Simulation summary

We ran HISS on an O vacancy near the interface of amorphous ZrO2 on amorphous SiO2 (4.7 Å into the amorphous ZrO2 from interface 2, at a site bonded to 2 Zr) (remark: one site in one model; shallow levels aren't counted; includes a wider rearrangement of the stack; a lower structure may be missing) and found that its most stable defect charge state with the Fermi energy at the amorphous ZrO₂ valence-band edge is 2 e and its stable charge q with the Fermi energy at the amorphous ZrO₂ conduction-band edge is 0.00 e.
We ran HSE06 on an O vacancy near the interface of amorphous ZrO2 on amorphous Al2O3 (0.0 Å into the amorphous Al2O3 from interface 1, at a site bonded to 2 Al + 1 Zr) (remark: one site in one model; shallow levels aren't counted; a lower structure may be missing) and found that its most stable defect charge state with the Fermi energy at the amorphous ZrO₂ valence-band edge is 2 e and its stable charge q with the Fermi energy at the amorphous ZrO₂ conduction-band edge is 0.00 e.